Calculations on the (110) surface of Y3As2Te (I4/mmm) with DFT (r2SCAN) yield a γ_surf of 0.57 J/m².

With DFT (r2SCAN), we obtain for the nickel antimonate(210) surface (P4_2/mnm, No. 136) (remark: may be polar) a γ_surf of 1.62 J/m².

With r²SCAN+rVV10, we obtain for the Na13Cd3(120) surface (Amm2, No. 38) a γ_surf of 0.32 J/m².

Calculations on the Ba2ZnAs2(130) surface (Ibam, No. 72) with DFT (r2SCAN) yield a γ_surf of 0.49 J/m².